Relaxed structures from a DFT study of a free-standing 0.74 nm diameter [111] nanowire of Mo3Al (Pm-3n); 24 atoms per repeat

They can include metastable forms, forms that only their symmetry keeps from distorting, and reference structures, such as a clean host or a free molecule. Many lattices were held, and may come from another functional.

A wire (6 Al and 18 Mo atoms), relaxed in PBEsol:
24
Lattice="8.5738 0 0 0 18.1 0 0 -9.05 15.6751" pbc="T F F"
Mo 3.437 3.251 5.023
Mo 3.707 5.799 5.023
Al 5.952 4.426 5.365
Al 1.193 4.624 5.365
Mo 5.001 2.277 6.54
Mo 2.144 6.773 6.539
Mo 7.97 2.889 6.576
Mo 7.749 6.161 6.576
Mo 2.033 2.615 7.052
Mo 5.112 6.435 7.051
Mo 3.572 4.525 7.453
Mo 6.43 4.192 8.03
Mo 0.714 4.858 8.03
Mo 6.565 1.451 8.141
Mo 0.58 7.599 8.141
Al 4.051 2.334 8.989
Al 3.094 6.716 8.989
Al 0.236 2.433 9.159
Al 6.909 6.617 9.159
Mo 2.254 4.251 9.885
Mo 4.891 4.799 9.885
Mo 6.295 2.725 10.348
Mo 0.849 6.325 10.348
Mo 7.859 4.525 10.434

A wire (6 Al and 18 Mo atoms, net moment 1.1 μB), relaxed in r2SCAN:
24
Lattice="8.5738 0 0 0 18.1 0 0 -9.05 15.6751" pbc="T F F"
Mo 3.427 3.216 4.987
Mo 3.718 5.834 4.987
Al 5.923 4.419 5.374
Al 1.222 4.631 5.374
Mo 5.001 2.248 6.523
Mo 2.143 6.802 6.523
Mo 7.964 2.88 6.562
Mo 7.755 6.17 6.562
Mo 2.039 2.598 7.051
Mo 5.106 6.452 7.051
Mo 3.572 4.525 7.426
Mo 6.43 4.169 8.043
Mo 0.715 4.881 8.043
Mo 6.576 1.402 8.129
Mo 0.569 7.648 8.129
Al 4.08 2.338 8.977
Al 3.065 6.711 8.977
Al 0.207 2.445 9.161
Al 6.938 6.605 9.161
Mo 2.248 4.243 9.9
Mo 4.897 4.807 9.9
Mo 6.285 2.711 10.396
Mo 0.86 6.339 10.396
Mo 7.859 4.525 10.466

A wire (6 Al and 18 Mo atoms), relaxed in r2SCAN:
24
Lattice="8.5738 0 0 0 18.1 0 0 -9.05 15.6751" pbc="T F F"
Mo 3.44 3.228 4.983
Mo 3.719 5.82 4.991
Al 5.93 4.419 5.365
Al 1.225 4.628 5.384
Mo 5.001 2.25 6.524
Mo 2.143 6.808 6.52
Mo 7.966 2.882 6.563
Mo 7.756 6.171 6.559
Mo 2.037 2.599 7.052
Mo 5.118 6.442 7.06
Mo 3.569 4.525 7.43
Mo 6.434 4.172 8.042
Mo 0.714 4.885 8.045
Mo 6.563 1.404 8.142
Mo 0.566 7.653 8.114
Al 4.073 2.331 8.983
Al 3.049 6.715 8.973
Al 0.205 2.451 9.153
Al 6.954 6.604 9.166
Mo 2.247 4.241 9.903
Mo 4.885 4.81 9.887
Mo 6.284 2.707 10.382
Mo 0.862 6.328 10.409
Mo 7.86 4.525 10.473
